Computed values

Crystal  Space group  Method  Energy of mixing from NaCl and NaBr in the Fm-3m structure [meV/atom]
cubic Na$_4$Br$_3$Cl  Pm$\bar{3}$m  LDA  10.41
Na2BrCl  P4/mmm  rev-vdW-DF2  12.52